Computed values

| formula | space group | case | functional | remark | result |
|---|---|---|---|---|---|
| aqueous [VO(C3H2O4)(H2O)3] | - | distorted octahedral, doublet, ligand bound by 2 carboxyl O; ligand, in any protonation state: malonate | ωB97M-V/SMD//B3LYP-D4 with no outer waters | - | HOMO energy level (E_HOMO) -9.982 eV; orbital energy of the possibly diffuse LUMO 0.371 eV; Gibbs energy of solvation in a continuum solvent -242.8 kJ mol⁻¹; molecular dipole moment 19.10 D |
| Sc_i in CDO (SiCOH), CH3/Si = 2/3 | - | q = +1, E_F = E_g/2 above the VBM, average of the lowest-energy sites of all cells | DFT (r2SCAN) | not checked against measurements; the glass is a bond-switching model | formation energy in the Sc-rich limit (bulk Sc reference) -0.35 eV; insertion energy relative to an isolated Sc atom -4.36 eV |
| ordered Hf0.5Zr0.5O2 | P21, No. 4 | Sc-on-Hf substitution (Sc_Hf), atomically ordered alloy | hybrid DFT (HSE06) | not checked against measurements | highest stable charge q 1 e; lower limit of the stable charge states -1 e |
| transfer of one chlorine atom from Al(CH3)2Cl* to the surface, leaving Al(CH3)2*, on NiAl(110) (Al/Ni-terminated, 7.5 preadsorbed CH3/nm²) | - | slab cell with a surface area of 0.94 nm² | optB88-vdW//rev-vdW-DF2 | the same calculation in rev-vdW-DF2 missed its lab check on clean surfaces' barriers; the layer rearranges into a higher form than its reference, and a lower one may exist; an adsorbed state may be short-lived; the layer has a lower arrangement that the search missed; the barrier may be far too high, as the path may not begin at the reactant's lowest pose | reverse barrier height, E_b,rev, from products at infinite separation on the surface 0.85 eV |